Task: estimate the scalar-relativistic CCSD(T) result for an isolated pair of neutral Ti and Kr atoms (lowest electronic state found, spin-unrestricted) (remark: unlike r2SCAN's).
Answer: N↑ − N↓ at 2.6 Å separation 2, N↑ − N↓ at 2.8 Å separation 2 and N↑ − N↓ at 3 Å separation 2